BaN (C2/m, no. 12) was studied in HSE, where its density ρ equals 4.07 g/cm^3.
Within rev-vdW-DF2, TiClF3 (I4mm) is found to have a density ρ of 2.64 g/cm^3 and an energy above the lowest-energy combination of other phases of 59 meV per atom.
BaMg3Pd2 (P6/mmm, no. 191) was studied in GGA-PBEsol, where its density ρ equals 5.20 g/cm^3 and its D(EF) equals 0.50 per eV per atom.
Within r²SCAN, Th3SnN (Pm-3m) is found to have a density ρ of 11.06 g/cm^3, an energy above the lowest-energy combination of other phases of 95 meV per atom, a cohesive energy Ec of 6.07 eV atom⁻¹ and a D(EF) of 0.99 per eV per atom.
Within r²SCAN, Re2AlSi (P21, no. 4) is found to have a density ρ of 12.66 g/cm^3, a cohesive energy Ec of 6.07 eV atom⁻¹ and a D(EF) of 0.623 per eV per atom.
Within r²SCAN+rVV10, NbS2Br2 (C2/m, no. 12) is found to have a density ρ of 4.33 g/cm^3, an energy above the lowest-energy combination of other phases of -52 meV per atom and a cohesive energy Ec of 4.19 eV atom⁻¹.
In experiments on NaSbO3 (R-3), the density is 4.8 g/cm³ (powder, commercial grade, about 95% pure). cubic perovskite NaSbO3 was studied in r²SCAN, where its density ρ equals 5.42 g/cm^3 and its energy above the lowest-energy combination of other phases equals 120 meV per atom.
Within r²SCAN, YScRu2Rh2 (Imm2, no. 44) is found to have a density ρ of 8.84 g/cm^3, an energy above the lowest-energy combination of other phases of 112 meV per atom, a cohesive energy Ec of 5.80 eV atom⁻¹ and a D(EF) of 0.75 per eV per atom.
Within r²SCAN+rVV10, LaNiZnGe2 (I-4m2, no. 119) is found to have a density ρ of 7.55 g/cm^3, an energy above the lowest-energy combination of other phases of 56 meV per atom, a cohesive energy Ec of 4.45 eV atom⁻¹ and a D(EF) of 0.28 per eV per atom.
LiY2Ir2I2 (R-3m, no. 166) was studied in r²SCAN+rVV10, where its density ρ equals 7.33 g/cm^3, its cohesive energy Ec equals 5.14 eV atom⁻¹ and its D(EF) equals 0.435 per eV per atom.
Within r²SCAN, CaPd2As2 (I4/mmm) is found to have a density ρ of 7.06 g/cm^3, an energy above the lowest-energy combination of other phases of 10 meV per atom, a cohesive energy Ec of 4.00 eV atom⁻¹ and a D(EF) of 0.35 per eV per atom.
ZrCuGa2 (P4/mmm, no. 123) was studied in GGA-PBEsol, where its density ρ equals 7.79 g/cm^3 and its D(EF) equals 0.34 per eV per atom.
Ho3Rh2Ge3 (Cmcm, no. 63) was studied in r²SCAN+rVV10, where its density ρ equals 9.84 g/cm^3, its energy above the lowest-energy combination of other phases equals 7 meV per atom and its D(EF) equals 0.39 per eV per atom.
Tl4Al3Ge3O12Cl (P21, no. 4) was studied in r²SCAN, where its density ρ equals 5.30 g/cm^3, its energy above the lowest-energy combination of other phases equals 23 meV per atom and its cohesive energy Ec equals 4.92 eV atom⁻¹.
SrCa2C3S (P21, no. 4) was studied in BEEF-vdW, where its density ρ equals 3.00 g/cm^3.
Lu2MgSe4 (P2/m) was studied in r²SCAN+rVV10, where its density ρ equals 6.68 g/cm^3, its energy above the lowest-energy combination of other phases equals 38 meV per atom and its cohesive energy Ec equals 5.00 eV atom⁻¹.